We ran r2SCAN meta-GGA on a (110)-oriented Y3Pt2Ga4 surface in C2/m (7.9 Å thin film) and found that its γ_surf is 1.33 J/m2.
When CaLa2As2 in P4/mbm is calculated with r2SCAN+D3(BJ), the electronic DOS in a window of about ±0.2 eV centered on the Fermi energy is 0.344 states/eV per atom.
We ran r2SCAN meta-GGA on a (010)-oriented U2CrN3 surface in Immm (3.7 Å thin film) and found that its electronic DOS in a window of about ±0.2 eV centered on the Fermi energy is 0.549 states/eV per atom, its spin polarization near the Fermi level is 92.01 % and its maximum site-projected spin moment is 3.270 μ_B.
When BaPb2C2O6F2 in R-3m is calculated with HSE06 hybrid DFT, the theoretical electronic band gap is 5.42 eV.